DFT results

amorphous-phase Al3O3N, reaction Al-N + NH3 → Al-NH2 + H-N of one molecule with one Al-N bond, at a 1.91 Å scissile bond chosen as representative, where the attacked aluminum has 1 O and 3 N ligands and the leaving nitrogen binds 4 Al, its other bonds at 87°, 113° and 114° to this one by rev-vdW-DF2 on r2SCAN+rVV10 geometries (remark: the same calculation in r2SCAN+rVV10 missed its lab check on reaction energies; a learned potential made the glass; other bonds change too; the search is unsure in glasses with a metal; the attacked bond doesn't fully break) => reaction energy (from the free gas and the empty glass, negative if favourable) 2.06 eV
beta-gallium oxide (C2/m, no. 12), hydrogen–zinc complex (H_i–Zn_Ga), charge +1, spin 1/2, on the Ga site with 4 O at a mean 1.84 Å, about C1 symmetry, nucleus: Ga with 4 O at 1.82 to 1.87 Å, 3.25 Å from the atom with the most spin by DFT-HSE06 (remark: the isotropic part lacks core polarization) => principal ⁶⁹Ga hyperfine value (smallest in size) -22.1 MHz, principal ⁶⁹Ga hyperfine value (middle in size) -23.5 MHz, principal ⁶⁹Ga hyperfine value (largest in size) -23.9 MHz
amorphous mixed oxide of indium, gallium and zinc in the atomic proportions 1:4:1, Ga atom (neighbours O at 1.86, 1.87, 1.90, 2.00 and 2.00 Å; nearest metal Zn at 3.09 Å; 4.56 Å from the defect) at an O vacancy holding one H (charge 0; as H on metal; the missing O was bonded to 2 Ga; nearest metals Ga at 1.7 Å, Ga at 2.1 Å, Ga at 2.7 Å, Zn at 2.8 Å and Zn at 3.1 Å) by HSE06 on r2SCAN geometries (remark: not checked against measurements; a learned potential made the glass; it may ionize in a larger cell; this method's Ga and In couplings were 30 to 70% too small in two measured radicals; the isotropic part lacks core polarization; this form is never the stable one in HSE06) => isotropic ⁶⁹Ga hyperfine coupling 37.3 MHz, principal ⁶⁹Ga hyperfine value (smallest in size) 35.9 MHz, principal ⁶⁹Ga hyperfine value (middle in size) 36.3 MHz, principal ⁶⁹Ga hyperfine value (largest in size) 39.6 MHz
O vacancy near the interface of a-HfO2 on ML MoS2, 6.1 Å from interface 2 in a-HfO2, coordinated by 3 Hf by HSE06+D3(BJ) (remark: one site in one model; one charge is only metastable; not converged with the cell's size; a lower structure may be missing; this method missed its lab check; includes rebonding) => vertical level above valence band of monolayer MoS2 (charge +1 to +2) 1.54 eV, relaxation energy after the vertical transition (charge +1 to +2) 2.10 eV, mass-weighted displacement ΔQ between the charge states (+2/+1) 15.1 amu^½ Å
the reaction CH3CH(CH3)OH* → CH3CH(CH3)O* + H* on Rh(111) precovered with 2.5 Me-amd per nm², 1.57 nm² cell, Me-amd: N,N'-dimethylacetamidinate by rev-vdW-DF2 => O-H distance in the transition state (breaking bond) 1.53 Å, magnitude of the transition state's imaginary frequency (rigid slab) 433 cm-1, net Bader charge on the adsorbate in the transition state -0.34 e, zero-point correction to the forward barrier -0.21 eV
zinc blende indium phosphide, phosphorus–nitrogen complex (P_In–N_P), charge +1, spin 1/2, about C3v symmetry, nucleus: In with 4 P at 2.55 to 2.56 Å, 4.43 Å from the atom with the most spin, mean of 3 alike by PBEsol on HSE06 geometries (remark: this charge is never the stable one; the isotropic part lacks core polarization) => isotropic ¹¹⁵In hyperfine coupling a -8.70 MHz, axial ¹¹⁵In hyperfine coupling b (A∥ = a + 2b) -0.27 MHz
AlTiN2 (I41/amd, no. 141), osmium substituting for titanium (Os_Ti), atomically ordered alloy by DFT-r2SCAN => Bader charge of Os 1.09 e, magnetic moment of Os 0 μB, relaxation volume 0.5 Å³, shortest Os-N distance 2.12 Å
(101) face of α-cristobalite (SiO2) bearing 4.9 single silanols (≡Si–OH) per square nanometre, reaction O-Zr(NMe2)3* + H2S → O-Zr(NMe2)2(SH)* + HNMe2 (co-reactant's ligand exchange; following O-H* + Zr(NMe2)4 → O-Zr(NMe2)3* + HNMe2; the grafted Zr is bonded to one O and one OH of the surface), simulation box cross-sectional area: 1.63 nm2 by transition-state theory on RPBE//r2SCAN+rVV10 (remark: r2SCAN+rVV10 missed its lab check on barriers; the starting surface has a lower form) => log10 of the rate of crossing the barrier in s⁻¹ (from the gas at 1 Torr, per free site, 100 °C) -3.3, log10 of the rate of crossing the barrier in s⁻¹ (from the gas at 1 Torr, per free site, 200 °C) -2.2, log10 of the rate of crossing the barrier in s⁻¹ (from the gas at 1 Torr, per free site, 300 °C) -1.5, log10 of the rate of crossing the barrier in s⁻¹ (from the gas at 1 Torr, per free site, 400 °C) -1.0
otherwise H-covered Ge(110), reaction PCl3(g) → PCl2* + Cl* (dissociative adsorption) at two bonded surface atoms (bare Ge and bare Ge), 1.36 nm² cell by r2SCAN+rVV10 (remark: not checked against measurements) => adsorption energy before reaction (negative if bound) -0.59 eV, reaction energy (from the separated reactants to the product) -2.28 eV
zinc-blende GaAs (F-43m), N on As's site next to Sn on Ga's site, charge 0, spin 1/2, about C3v symmetry, nucleus: As with 4 Ga at 2.46 Å, 8.27 Å from the atom with the most spin, mean of 3 alike by DFT-HSE06 => quadrupole coupling eQVzz/h of ⁷⁵As 3.17 MHz, field-gradient asymmetry η 0.57, net spin on the atom (in its Voronoi cell) 0.016 electrons, net s spin on the atom (in its PAW sphere) 0.003 electrons, net p spin on the atom (in its PAW sphere) 0.007 electrons
a shorted capacitor of polar (Pca21) Hf0.5Zr0.5O2 (001) between Mo(110) electrodes, 8 cation planes thick, ordered alloy, bcc Mo strained to fit the film, abrupt single-domain model, polarization counted from cubic fluorite, with Mo in place of all the outermost cations and 1 O added for each outermost cation at its top interface, polarized away from the top interface, planes counted from the interface that the polarization points away from by r2SCAN+rVV10 (remark: not checked against measurements; the film became distorted at an interface) => mean cation Bader charge in cation plane 1 2.09 e, mean cation Bader charge in cation plane 2 2.67 e, mean cation Bader charge in cation plane 3 2.67 e, mean cation Bader charge in cation plane 4 2.67 e, mean cation Bader charge in cation plane 5 2.67 e, mean cation Bader charge in cation plane 6 2.67 e
amorphous In-Ga oxide (In:Ga = 1:1), O atom (of those within 4 Å) whose 1s level changes most at an O vacancy (charge 0) by r2SCAN with half a core hole (remark: such values missed their lab check; a learned potential made the glass; some sites may ionize in a larger cell; some sites aren't minima in HSE06; some sites include a lasting rearrangement of the glass) => shift of the centroid of the O K-edge absorption (relative to the same atom without the defect, mean over the 3 sites where it's bonded to 2 In and 2 Ga) -0.46 eV, shift of the centroid of the O K-edge absorption (relative to the same atom without the defect, mean over the 3 sites where it's bonded to 3 In) 0.06 eV, shift of the centroid of the O K-edge absorption (relative to the same atom without the defect, mean over the 3 sites where it's bonded to 3 In and 1 Ga) -0.34 eV, shift of the centroid of the O K-edge absorption (relative to the same atom without the defect, mean over the 5 sites where it's bonded to 1 In and 2 Ga) 0.02 eV